Calculated properties

## Ti6PdSn [P3]
HSEsol results
remark: doubtful: it includes the strain energy of another functional's geometry
configurational energy (Pm3̄ ordering taken as zero): -16.52 meV per atom

## Cr₆SnSi [P3̄, No. 147]
SCAN+rVV10 results
remark: doubtful: it includes the strain energy of another functional's geometry
configurational energy (Pm3̄ ordering taken as zero): -2.900 meV per atom

## RbRaF₆ [P3, No. 143]
r²SCAN results
configurational energy (Pm3̄ ordering taken as zero): -114.9 meV per atom